Computed values

Crystal  Symmetry  System  Method  Remark  Result  measured
C₄H₁₀Cl₂N₆O₄Zn  P2₁/c  at 8 GPa  DD-RSH-CAM  -  calculated band gap 8.10 eV  -
γ-GaSe  R3m  +1.5% uniaxial strain along [11-20]  HSE06+D3  -  conduction-band effective mass 0.15 m_e  unstrained GaSe (phase not stated): electron mass 0.5 m_e (in the basal plane)
MnPt₆Ni  P4/mmm  -  HISS  -  net magnetization 0.84 Bohr magnetons per atom  -
BaTeBr₆  C2/m  -  DFT-PBEsol  without LO-TO splitting  top zone-centre optical mode 186 1/cm  -
LiAuZn2Ge  I4mm  -  DFT-PBEsol  without LO-TO splitting  top zone-centre optical mode 247 1/cm  -
PtNi₈CuSn₂  P3m1  -  DFT (r2SCAN)  -  V/N 12.4 Å³/atom  -
chalcopyrite cadmium germanium arsenide  -  at 1 GPa  MACE-MPA-0 (machine-learned potential)  -  V/N 25.9 Å³/atom  -
BaIrGa₆  P4/mmm  -  hybrid DFT (HSE06)  -  average DOS within approximately ±0.2 eV of the Fermi level 0.287 states/eV per atom  -